Simulation summary

At the vdW-DF-C09 level, C2ClNO (P-1) (remark: doubtful: it includes the strain energy of another functional's geometry) shows a formation energy of 0.0 eV/atom. At the r2SCAN+rVV10 level, Zr2Nb2Cr6CoNi (P2/m) shows a formation energy of 0.1 eV/atom. At the GGA-PBEsol level, Ta2Ru5Co (P4/mmm) (+1.5% biaxial strain parallel to (100)) shows a density of states within about 0.2 eV of the Fermi energy of 1.151 states/eV per atom, an energy relative to the unstrained structure of 7.119 meV atom⁻¹ and an average in-plane stress (tensile positive) of 5.373 GPa. At the LAK level, Ca8Ni3Pt (Pm) shows a density of states within about 0.4 eV of the Fermi energy of 0.699 states/eV per atom. At the HSE06 hybrid DFT level, Pb6CdS7 (I4/mmm) (-0.5% biaxial strain parallel to (001)) shows a computed VBM–CBM gap of 1.2 eV. According to PET-MAD-S 1.6 (machine-learned potential), CaIn2Po4 (I422) has a lowest optical phonon frequency at Γ (imaginary shown as negative) of 20.00 1/cm. According to r2SCAN meta-GGA, Sc5Ir6Al (Immm) has a Debye temperature Θ_D from the average sound velocity of 365.0 K. According to r2SCAN meta-GGA, BaMgF4 (Cmcm) (uniaxial [010] strain of +1%) has an energy relative to the unstrained structure of 0.105 meV atom⁻¹ and a uniaxial stress σ (positive in tension) of 0.763 GPa. According to OFR2, FeRh2Al3 (P4/mmm) (+3.6% shear strain between [100] and [001]) has a density of states within about 0.2 eV of the Fermi energy of 0.439 states/eV per atom, an energy relative to the unstrained structure of 6.744 meV atom⁻¹ and a shear component of the stress tensor of 4.777 GPa. According to GGA-PBEsol, SrTi3O7 (P21/m) (uniaxial [100] strain of +1%) has an orientationally averaged effective hole mass (harmonic average) of 2.228 m₀, an energy relative to the unstrained structure of 0.497 meV atom⁻¹ and a uniaxial stress σ (positive in tension) of 1.522 GPa. At the GGA-PBEsol level, Ba5SnS6 (C2/m) (remark: doubtful) shows an orientationally averaged effective hole mass (harmonic average) of 1.695 m₀. At the GGA-PBEsol level, SnMg7S6Se2 (P3m1) shows an electron effective mass m* of 1.12 m₀.